optB86b-vdW on r²SCAN geometries predicts that interstitial Fe diffusion in hafnium nitride HfN (Fm-3m) (remark: not checked against measurements) has a migration barrier (in all three dimensions) of 0.22 eV, a solution energy at the highest saddle (against bulk Fe) of 7.15 eV, an energy of the true interstitial above the lowest form, where it takes a host atom's site of 0.00 eV and a migration barrier as a true interstitial, never resting on a host atom's site of 0.22 eV.
transition-state theory on r²SCAN+rVV10 predicts that the reaction GeH3SiH3(g) → GeH2SiH3* + H* (dissociative adsorption) at the two atoms of one dimer (bare Si and bare Si) on otherwise hydrogen-covered, 2×1-reconstructed (001) surface of silicon (in-plane supercell area of 2.36 nm²) (remark: this method missed its lab check on barriers) has a log10 of the rate constant of crossing the barrier in s⁻¹ (from the adsorbed state, 800 °C) of 11.4 and a log10 of the rate constant of crossing the barrier in s⁻¹ (from the adsorbed state, 1000 °C) of 11.6.